1. titanium disilicide in No. 70, solute Pd atoms, chemical potentials bounded by the elemental phases or spontaneous vacancy formation, competing compounds not considered: PBEsol on r2SCAN geometries (remark: the same calculation in r2SCAN missed its lab check; this route is in doubt) Ti-rich equilibrium activation enthalpy of diffusion via V_Si, with its most stable site as the zero of energy 2.29 eV, Si-rich equilibrium activation enthalpy of diffusion via V_Si, with its most stable site as the zero of energy 5.11 eV
2. tantalum disilicide in No. 180, solute Pt atoms, chemical potentials bounded by the elemental phases or spontaneous vacancy formation, competing compounds not considered: PBEsol on r2SCAN geometries (remark: the same calculation in r2SCAN missed its lab check) Ta-rich equilibrium activation enthalpy of diffusion via V_Si, with its most stable site as the zero of energy 2.37 eV, Si-rich equilibrium activation enthalpy of diffusion via V_Si, with its most stable site as the zero of energy 3.76 eV